Ca2FeSbO6 (P21/c), neutral Ca vacancy, 40-atom cell, from the pure elements
functional: r2SCAN
remark: not the ground state
formation enthalpy: 8.89 eV

ZrTiN2 (P4mm), neutral N vacancy (site 4 of 6), 48-atom cell, from the pure elements
functional: HSE06
remark: doubtful: it includes the strain energy of another functional's geometry
formation enthalpy: 3.38 eV

trigonal Sc3Au2CuZn3 (P31m), neutral hydrogen interstitial defect, 27-atom cell, from the pure elements
functional: BLYP
remark: doubtful: it includes the strain energy of another functional's geometry
formation enthalpy: 0.12 eV

orthorhombic Sc3AsS2 (Immm), neutral interstitial sulfur, 30-atom cell, from the pure elements
functional: LDA
remark: doubtful: it includes the strain energy of another functional's geometry
formation enthalpy: 1.34 eV

monoclinic Zr2Ti6Si7Ge (Cm), neutral titanium vacancy (site 4 of 5), 32-atom cell, from the pure elements
functional: PBEsol
formation enthalpy: 3.47 eV

rhombohedral SnGe (R3m), neutral tin vacancy (site 5 of 7), 42-atom cell, Ge-rich
functional: r2SCAN
formation enthalpy: 1.29 eV

tetragonal In5Se8 (I-4m2), neutral antisite indium on the selenium sublattice (3-fold site), 26-atom cell, Se-rich
functional: r2SCAN
formation enthalpy: 0.88 eV

trigonal Ta3Mn7FeAl (P3m1), neutral antisite aluminum on the tantalum sublattice (next to 3 Al, 3 Fe, 9 Mn and 1 Ta), 36-atom cell, from the pure elements
functional: PBEsol
formation enthalpy: 0.58 eV

tetragonal CaRhN (P4_2/mmc), neutral carbon interstitial defect, 24-atom cell, from the pure elements
functional: PBEsol
formation enthalpy: 1.70 eV

hexagonal HfCuZn (P-6m2), neutral antisite copper on the hafnium sublattice, 36-atom cell, from the pure elements
functional: r2SCAN
formation enthalpy: 1.27 eV

Mn3PtN (P-4m2), neutral Mn vacancy (site 1 of 2), 40-atom cell, from the pure elements
functional: r2SCAN+rVV10
formation enthalpy: 1.75 eV

monoclinic Y4BiAs2Se (P2/m), neutral antisite selenium on the arsenic sublattice (site 2 of 2), 32-atom cell, from the pure elements
functional: PBEsol
formation enthalpy: -0.47 eV

tetragonal YRh3P (I4mm), neutral rhodium vacancy (12-fold site), 25-atom cell, from the pure elements
functional: HSE06
remark: doubtful: it includes the strain energy of another functional's geometry
formation enthalpy: 2.14 eV

orthorhombic In2AsSb (Pmc2_1), neutral antisite indium on the antimony sublattice, 32-atom cell, from the pure elements
functional: TM
remark: doubtful: it includes the strain energy of another functional's geometry
formation enthalpy: 1.61 eV

Ca3MgO4 (Pmmm), neutral Mg interstitial, 32-atom cell, from the pure elements
functional: HSE06
remark: doubtful: it includes the strain energy of another functional's geometry
formation enthalpy: 5.32 eV

PtNi4CuAl6 (P4mm), neutral Al vacancy (next to 6 Al, 2 Cu and 6 Ni), 24-atom cell, from the pure elements
functional: r2SCAN
formation enthalpy: 2.51 eV

monoclinic LaY2ScP4 (P2/m), neutral scandium vacancy, 32-atom cell, from the pure elements
functional: r2SCAN+SOC
formation enthalpy: 6.94 eV

orthorhombic Sc4TeSe3 (Pmmm), neutral scandium vacancy (site 1 of 3), 32-atom cell, from the pure elements
functional: PET-OMat-S (machine-learned potential)
formation enthalpy: -0.08 eV

monoclinic RbSiH3 (P2_1/m), neutral hydrogen vacancy (site 1 of 2), 30-atom cell, from the pure elements
functional: LDA
remark: doubtful: it includes the strain energy of another functional's geometry
formation enthalpy: 1.48 eV

ZrTiTa2Si8 (Amm2), neutral Si vacancy (next to 4 Si, 2 Ta and 2 Ti), 36-atom cell, from the pure elements
functional: r2SCAN
formation enthalpy: 0.39 eV

tetragonal VCoPtPd (I-4m2), neutral antisite platinum on the palladium sublattice, 32-atom cell, from the pure elements
functional: optB88-vdW
remark: doubtful: it includes the strain energy of another functional's geometry
formation enthalpy: -0.40 eV

tetragonal Co8Pt (I4/mmm), neutral cobalt vacancy (next to 11 Co and 1 Pt), 27-atom cell, Pt-rich
functional: HSE06
remark: doubtful: it includes the strain energy of another functional's geometry
formation enthalpy: 0.67 eV

orthorhombic Pt2Cu5Zn (Pbam), neutral zinc vacancy, 32-atom cell, from the pure elements
functional: PBEsol
formation enthalpy: 2.27 eV

orthorhombic Au6Ag5Ge (Immm), neutral silver vacancy (site 2 of 3), 36-atom cell, from the pure elements
functional: PET-OMAD-S (machine-learned potential)
formation enthalpy: 0.54 eV

tetragonal Ca2Cu3InGa4 (P-4m2), neutral antisite gallium on the calcium sublattice, 30-atom cell, from the pure elements
functional: HSE06
remark: doubtful: it includes the strain energy of another functional's geometry
formation enthalpy: 1.79 eV

tetragonal La8IrPt5 (I-4), neutral antisite iridium on the platinum sublattice (site 2 of 2), 28-atom cell, from the pure elements
functional: r2SCAN
formation enthalpy: 0.71 eV

tetragonal LaScZn2 (P4/mmm), neutral interstitial zinc, 32-atom cell, from the pure elements
functional: MACE-MPA-0 (machine-learned potential)
formation enthalpy: 1.49 eV

cubic Lu4Ru7Ge6 (Im-3m), neutral lutetium vacancy, 34-atom cell, from the pure elements
functional: HSE06
remark: doubtful: it includes the strain energy of another functional's geometry
formation enthalpy: 5.26 eV

monoclinic WMo3C2 (P2), neutral interstitial molybdenum, 24-atom cell, from the pure elements
functional: OFR2
remark: doubtful: it includes the strain energy of another functional's geometry
formation enthalpy: 5.88 eV

cubic Pt7Ge (Fm-3m), neutral platinum vacancy (next to 12 Pt), 32-atom cell, Pt-rich
functional: rev-vdW-DF2
formation enthalpy: 1.29 eV

orthorhombic Cs2Mn3Te4 (Ibam), neutral tellurium vacancy, 36-atom cell, from the pure elements
functional: r2SCAN
remark: not the ground state
formation enthalpy: 3.38 eV

tetragonal RhAg2In (P4/mmm), neutral rhodium vacancy, 32-atom cell, from the pure elements
functional: mBEEF
remark: doubtful: it includes the strain energy of another functional's geometry
formation enthalpy: 0.60 eV